Calculated properties

- silicon oxycarbide (amorphous, 9 at% C, 0 at% H, model formula Si<sub>42</sub>C<sub>10</sub>O<sub>64</sub>), reaction Si-C + CH3OH → Si-OCH3 + H-C of one molecule with one Si-C bond, attack at Si with 2 O and 2 C nearest neighbors, breaking a typical 1.95 Å bond to C, which has 4 Si neighbors and bond angles of 96°, 103° and 127° with that bond: r2SCAN on r2SCAN+rVV10 geometries (remark: not checked against measurements; the glass is a bond-switching model) energy of the molecular precursor state relative to the gas-phase molecule plus the empty glass -0.27 eV
- substrate-free Hf<sub>0.5</sub>Zr<sub>0.5</sub>O<sub>2</sub> film 6 cation layers thick, cut parallel to the (101) plane of the tetragonal P42/nmc crystal, Miller indices w.r.t. a = 3.6, b = 3.6, c = 5.2 Å, alternating Hf/Zr planes, clean, 1 V_O and 1 Ca_Hf per 45 Å², subsurface dopants (cation layer 2): one-shot HSE06 on r2SCAN+rVV10 orbitals and geometries (remark: not checked against measurements; the doped film is only metastable; the k-mesh can miss a band edge) ionisation potential of the dopant-side surface 6.95 eV, ionisation potential of the surface furthest from the dopants 7.89 eV, electron affinity of the surface near the dopants 1.53 eV, electron affinity χ on the far side of the film 2.46 eV, theoretical band gap (counting any surface states) 5.43 eV
- InGaZnO<sub>4</sub> in the amorphous state, Ga atom (bonded to 4 O; 3.91 Å from the defect) at an O vacancy with one H 3.4 Å away (charge -1; as H on metal; the missing O was bonded to 3 In and 1 Ga; the metals nearest to the vacant site are Ga at 1.5 Å, Zn at 1.9 Å, Ga at 2.2 Å, Zn at 3.2 Å and Ga at 3.3 Å): DFT (r2SCAN) (remark: such values missed their lab check; a learned potential made the glass; metals trap two of the electrons, and in HSE06 such forms are almost never as stable as charge +1) ⁷¹Ga NMR quadrupolar coupling parameter C_Q 21.3 MHz, η<sub>Q</sub> 0.76
- PtSe<sub>2</sub> monolayer on a polar single-layer CuBiP<sub>2</sub>S<sub>6</sub> substrate, commensurate √3×√3/1×1 stack, 30° relative rotation, matching strain applied to the polar layer, its dipole moment directed away from PtSe<sub>2</sub>, which faces its copper-free side: r2SCAN+rVV10 (remark: not checked against measurements) energy per unit area required to separate the layers 16.18 meV/Å^2, distance from the top atomic plane of the lower layer to the bottom atomic plane of the upper layer 3.140 Å, electrostatic potential difference (top vacuum minus bottom vacuum) -0.346 V, transferred electron density Δn from the polar layer to PtSe<sub>2</sub> 1.56 ×10¹² cm⁻²
- a-In-Ga-O (cation ratio In:Ga = 1:5), O atom (bonded to 1 In and 2 Ga; 3.69 Å from the defect) at an O vacancy (charge +2; the missing O was bonded to 4 Ga; nearest metals Ga at 2.1 Å, Ga at 2.3 Å, Ga at 2.4 Å, Ga at 2.7 Å and Ga at 3.1 Å): DFT (r2SCAN) (remark: such values missed their lab check; a learned potential made the glass; includes a lasting rearrangement of the glass) C_Q(¹⁷O) 5.93 MHz, η<sub>Q</sub> 0.22
- rutile (TiO<sub>2</sub>), titanium-site rhodium (Rh<sub>Ti</sub>), total magnetic moment 3 μB for q = +2 and 2 μB for q = +1: hybrid DFT (HSE06) (remark: depends on the cell's size; the host also self-traps holes; such energies were too low in their lab check) vertical optical ionization energy, hole to the valence band, initial charge state +2 1.25 eV
- elementary step Si<sub>2</sub>Cl<sub>6</sub>* → SiCl<sub>2</sub>SiCl<sub>3</sub>* + Cl* on the Si termination of NbSi<sub>2</sub>(10-12) at 5.2 nm⁻² Br precoverage, in-plane cell area 1.53 nm²: harmonic transition-state theory on optB88-vdW//rev-vdW-DF2 (remark: the same calculation in rev-vdW-DF2 missed its lab check on clean surfaces' barriers; the surface itself rearranges; DFT didn't follow the whole path; may be too fast, as any rise to the separated fragments isn't counted) log10 of the rate constant of the forward reaction in s⁻¹ at 200 °C 1.8, log10 of the rate constant of the forward reaction in s⁻¹ at 300 °C 3.5, log10 of the rate constant of the forward reaction in s⁻¹ at 400 °C 4.8
- ZrSiO<sub>4</sub> (I4<sub>1</sub>/amd, tetragonal), vacant silicon site (Va<sub>Si</sub>), net spin moment: 1 μB for charge -1, 0 μB for charge -2, metastable defect configuration for charge -2: HISS + one-dimensional multiphonon theory with HSE06 coupling (remark: one charge is never the lowest (negative U); one vibration describes it poorly; other routes probably dominate; such values missed their lab check badly, and real capture can be far faster) σ<sub>p</sub>(T = 300 K) for direct multiphonon capture of a hole at a defect of charge -2 1.8e-24 cm²
- reaction CH2C(CH2)NC* → CH2CCH2* + CN* on Ni-terminated δ-Ni2Si(100) (axes b < a < c) precovered with 7.6 Si per nm², in-plane cell area 1.05 nm²: rev-vdW-DF2 (remark: not checked against measurements) Δ<sub>r</sub>E for separately adsorbed species 0.16 eV
- IrO<sub>2</sub> (P4<sub>2</sub>/mnm, tetragonal), S at a vacancy trap on the O sublattice, S coordinated by 3 Ir and 1 O: r2SCAN+rVV10 on rescaled r2SCAN geometries (remark: not checked against measurements) binding energy of interstitial sulfur to the vacancy excluding ZPE (positive for attraction) 5.42 eV, vacancy trap binding energy for the sulfur interstitial (attraction positive, r2SCAN ZPVE included) 5.44 eV
- transition state for aqueous cleavage of the Zn-Se bond in the Zn(OH)(H<sub>2</sub>O)<sub>2</sub>-SeH cluster model of ZnSe by OH⁻, 3 further explicit waters, etchant at 1 mol/L, hydrolysis; at this point: Zn-O forms and Zn-Se breaks: ωB97M-V/SMD//B3LYP-D4 Zn–Se(leaving group) Wiberg bond index 0.04, intrinsic atomic orbital partial charge on the central zinc atom 1.52 e, q<sub>IAO</sub>(leaving Se) -0.92 e, WBI(Zn–O, forming) 0.10
- bilayer of GaSe-type Ga2SeTe (Se-Ga-Ga-Te from the bottom) on ZrSe2 in AbC AccA stacking, bottom-up stacking notation, uppercase anions, strained into a commensurate 1×1 cell: HSE06 on r2SCAN+rVV10 geometries (remark: not checked against measurements) theoretical band gap 0.71 eV
- 2H-MoS<sub>2</sub>, chlorine-phosphorus pair (Cl<sub>S</sub>–P<sub>S</sub>), 2H polytype, at the measured lattice, charge 0, atom: Cl with 3 Mo at 2.46 Å, part of the defect: PBEsol ΔSCF on r2SCAN geometries (remark: such values missed their lab check, which had only other elements) Cl 2p core-level binding energy shift relative to substitutional Cl on the S site in charge state +1 -0.40 eV
- Co at the coincidence interface of Mo(110) with two sheets of graphene, one solute atom per 1.12 nm², matched at 16:22 surface cells, rotated by 6.2°, graphene strained by -0.1% and -2.6%: r2SCAN+rVV10 (remark: the same calculation in r2SCAN missed its lab check; an idealized interface, with no sites tried inside the graphene) Rice-Wang strengthening potency per solute atom for solute remaining on graphene after fracture (negative for an embrittler) 3.92 eV, ΔW<sub>sep</sub> (per unit area, solute on graphene fracture surface) 0.56 J/m²
- a Si dangling bond (backed by three N) with added NH2 near the interface of Si3N4 on the polar faces of GaN, 5.1 Å into the amorphous Si3N4 from interface 2, the N face, (000-1), of GaN against Si3N4: DFT (r2SCAN) (remark: one site in one model; the site was built around H, so may be tight; a lower structure may be missing; not checked against measurements) passivation reaction energy (exothermic negative), exchanging atoms with N<sub>2</sub> and H<sub>2</sub> gas molecules, Fermi level at mid-gap of GaN -2.75 eV, reaction energy for defect + NH<sub>3</sub> → passivated defect + 1/2 H<sub>2</sub> (negative if exothermic), Fermi level at midgap of GaN -1.76 eV
- Al<sub>3</sub>InP<sub>4</sub> (P-43m, cubic), silicon at an interstitial site (Si<sub>i</sub>), alloy with ordered site occupancies: DD-RSH-CAM (remark: a lower state may be missing; a charge may not be stable; this method missed its lab check) lowest thermodynamically stable charge state -2 e
- Cu3Al (Pmmn), free-standing 1.16 nm thick (010) film, with the a axis shorter than b, 9 atomic layers, both faces Al/Cu-terminated, 300 K, current along [001]: PBEsol on rescaled r2SCAN geometries (remark: not checked against measurements) width-normalised Sharvin conductance G<sub>Sh</sub>/W 12.3 G₀/nm, specific ballistic conductance G<sub>b</sub>/A 0.824 ×10¹⁵ S/m², Sharvin conductance per unit area relative to the bulk value 0.861, (σ/τ)/(σ/τ)_bulk at equal constant τ 0.857
- zinc-blende BN, sulfur-hydrogen pair (S<sub>N</sub>–H<sub>i</sub>), charge +1, spin 1/2, about Cs symmetry, nucleus: B with 4 N at 1.53 to 1.59 Å, 2.21 Å from the atom with the most spin, mean of 2 alike: r2SCAN on HSE06 geometries (remark: this charge is never the stable one) nuclear quadrupole coupling constant of ¹¹B -0.47 MHz, N↑ − N↓ in the atom's Voronoi cell 0.018 electrons
- TaN (P-62m), W migration by the interstitial mechanism: PBEsol on r2SCAN geometries (remark: not checked against measurements; may not be converged with the cell's size) solution energy at the highest saddle point, relative to bulk W 12.33 eV
- reaction CO* → C* + O* on Si-terminated Mo3Si(110) precovered with 3.0 CO per nm², in-plane cell area 1.35 nm²: optB88-vdW//rev-vdW-DF2 (remark: the same calculation in rev-vdW-DF2 missed its lab check on clean surfaces' barriers; any barrier to entering the layer is left out) E<sub>TS</sub> − E(gas-phase reactant) 0.26 eV
- W(C<sub>2</sub>H<sub>5</sub>)F* dissociation into WF* and C<sub>2</sub>H<sub>5</sub>* on W(110): optB88-vdW//rev-vdW-DF2 (remark: the same calculation in rev-vdW-DF2 missed its lab check) forward activation barrier from the adsorbed reactant 0.72 eV
- 4H-SiC, germanium-titanium pair (Ge<sub>Si</sub>–Ti<sub>Si</sub>), first defect on the hexagonal (h) and second on the cubic (k) Si site, net magnetic moment 0 μB when the charge is 0 and 1 μB when it is -1: HISS (remark: the pair isn't bound at some charges; such values missed their lab check) photon energy of vertical emission on electron capture at charge 0, if radiative 0.17 eV, vertical absorption energy for exciting an electron from the defect at charge -1 to the conduction band 1.07 eV, photon energy of vertical emission on hole capture at charge -1, if radiative 2.61 eV, vertical optical ionization energy, hole to the valence band, initial charge state 0 3.51 eV
- decomposition of surface-bound Rh(CH<sub>2</sub>CHCH<sub>2</sub>)<sub>3</sub> to surface-bound Rh(CH<sub>2</sub>CHCH<sub>2</sub>)<sub>2</sub>(CH<sub>2</sub>CHCH) and H on Rh(211) with 7.9 coadsorbed O atoms per nm², in-plane cell area 1.78 nm²: optB88-vdW//rev-vdW-DF2 (remark: the same calculation in rev-vdW-DF2 missed its lab check on clean surfaces' barriers) forward activation barrier from the adsorbed reactant 0.49 eV, E<sub>TS</sub> − E(gas-phase reactant) -1.49 eV
- Nb<sub>4</sub>N<sub>3</sub> (I4/mmm, tetragonal), vacancy-assisted magnesium migration, on the Nb sublattice, in a pair with one Nb vacancy: DFT (r2SCAN) (remark: this method missed its lab check) diffusion activation energy at constant vacancy concentration 3.50 eV
- layered hexagonal GaN co-doped with 8.33 cat% Zn and 8.33 cat% Si, held flat, epitaxial constraint: wurtzite-phase (0001), biaxial strain -2%, single quasirandom configuration, Ga<sub>40</sub>Zn<sub>4</sub>Si<sub>4</sub>N<sub>48</sub>: DFT (r2SCAN) (remark: not checked against measurements) a-axis lattice constant 3.106 Å, cell length c 5.449 Å
- α-quartz SiO2(10-10) with 7.6 vicinal silanols per nm², etch step (*O)2Si(OH)2 + H2O(g) + H2O(g) → (*O)Si(OH)3 + *OH + H2O(g) (H2O breaking the Si-O back bond, with a second H2O as the proton's relay; once the site has reacted with 1 H2O), 1.31 nm² cell: r2SCAN+rVV10 E<sub>HOMO</sub> − E<sub>vac</sub> of the slab before reaction -8.52 eV, E<sub>LUMO</sub> − E<sub>vac</sub> of the slab before reaction -2.19 eV, change in outward dipole moment per cell from the initial surface to the transition state 0.72 e Å
- MgCl<sub>2</sub>(10-14) surface, ligand transfer Cl* + Hacnac → acnac* + HCl (acnac = 4-iminopent-2-en-2-olate), which hands acnac to a top Mg atom (originally bonded to 5 Cl), surface area of 1.56 nm² per cell: r2SCAN+rVV10 (remark: this method missed its lab check on barriers) reaction barrier with respect to the adsorbed reactant 1.73 eV, ΔE<sub>TS</sub> (relative to the separated reactants) 0.18 eV, E<sub>TS</sub> − E<sub>products</sub>(ads) 0.12 eV
- HfZrO4 (Pc), W on Hf's site next to interstitial H, net spin 2 μB at charge -1 and 1 μB at charge -2, in a metastable form at charge -2: DD-r2SCAN (remark: the host also self-traps holes; such values missed their lab check) emission FWHM at 0 K for hole capture in charge state -2 0.48 eV
- IrSi (Pnma, orthorhombic), chlorine diffusing interstitially, parallel to [010], where diffusion is fastest: r2SCAN + harmonic transition-state theory (remark: not checked against measurements; the small cell strains the interstitial, raising its energy; the small cell strains the saddle, raising its energy; most of the impurity would be trapped at vacancies, so a measured diffusivity would be lower) log₁₀ D (D in m²/s) at 100 °C -21.5, log₁₀ D (D in m²/s) at 400 °C -14.9, log₁₀ D (D in m²/s) at 800 °C -12.0, Arrhenius activation energy E<sub>a</sub> of diffusion at 400 °C 1.07 eV, log10 D<sub>0</sub> (D<sub>0</sub> in m²/s, T = 400 °C) -6.9
- amorphous In-Ga-Zn-O (In:Ga:Zn = 2:1:3), Zn atom (neighbours O at 1.90, 1.91, 2.04, 2.19 and 2.43 Å; nearest metal Zn at 2.58 Å; 2.49 Å from the defect) at interstitial H (charge +1; as a hydroxyl; nearest metals Zn at 2.4 Å, Zn at 2.5 Å, In at 2.5 Å, Ga at 2.7 Å and In at 2.7 Å): r2SCAN ΔSCF (remark: not checked against measurements; a learned potential made the glass; includes a lasting rearrangement of the glass; without the cell's charged background, about 0.2 eV higher per unit of positive charge) Zn 2p core-level binding energy shift relative to the Zn average in the defect-free film -0.01 eV
- Hf<sub>0.5</sub>Zr<sub>0.5</sub>O<sub>2</sub>/SiO<sub>2</sub>/(001) Si heterostructure, O atom (bonded to 1 Si at 1.61 Å and 1 Zr at 1.98 Å with an angle of 145°; 4.9 Å from the defect's centre; 0.4 Å into the amorphous SiO2 from the SiO2/Hf0.5Zr0.5O2 interface nearest the channel's lower face) at interstitial H (charge -1; 2.2 Å into the amorphous SiO2 from the SiO2/Hf0.5Zr0.5O2 interface nearest the channel's lower face) in a stack: r2SCAN ΔSCF on HSE06 geometries (remark: atoms' shifts narrowly missed their lab check; one small model of the interface) O 1s CLS vs. the same atom with the defect absent -0.17 eV
- α-Al<sub>2</sub>O<sub>3</sub>(0001) hydroxylated to 15.3 bridge-bonded OH per nm², ordered monolayer of the silanetriol C6H3F5O3Si (O-H* + R-Si(OH)3 → O-Si(OH)2R* + H2O, R = pentafluorophenyl), 2.56 molecules/nm², 1 per cell: BEEF-vdW on rev-vdW-DF2 geometries (remark: this kind of calculation missed its lab check; such changes were mostly too negative; the silanes aren't cross-linked) Φ<sub>coated</sub> − Φ<sub>uncoated</sub> (step in E<sub>vac</sub> at zero band bending) 2.16 eV